RPBE//rev-vdW-DF2 gives the reaction Ir(CH2CHCHCH2)(Cp)* + O* → Ir(CH2CHCHCH2)* + cyclo[CH(O)CHCHCHCH]* on Ir(111) (remark: this method puts whole depositions too far uphill) a reaction energy (each species adsorbed separately) of -1.81 eV.
PBEsol gives ZrO2:(Y,Ta) in the polar Pca2₁ phase, on 6.25% and 6.25% of cation sites respectively ((001) film, biaxial strain ε = -2%, one quasi-random cation arrangement in a Zr28Y2Ta2O64 cell) (remark: not checked against measurements) a calculated band gap (counting any defect levels) of 3.64 eV.
r2SCAN predicts that the Al adatom on Al-terminated D513 Ni2Al3(10-10) (most stable termination, unreconstructed) (remark: not checked against measurements) has a Vineyard attempt frequency (along [010]) of 6.4 THz and a magnitude of the saddle's imaginary frequency (along [010]) of 2.7 THz.
PBEsol ΔSCF on r2SCAN+rVV10 geometries predicts that a surface Ru atom (bonded to 9 Ru, and to N of the adsorbate; 0.1 Å above the adsorbate-free surface's top heavy atom; one of 2 alike) beside the adsorbed product of the step Hf(NMe2)4 → Hf(NMe2)3* + NMe2* on clean Ru(0001) (at a coverage of 0.99/nm²) (remark: its lab check passed, but had no case like this; the product may have lower forms) has a core-level Ru 3d5/2 binding energy (from the Fermi level, calibrated to one measured line) of 279.79 eV and a core-level Ru 3d5/2 binding-energy shift (relative to the substrate's own line) of -0.20 eV.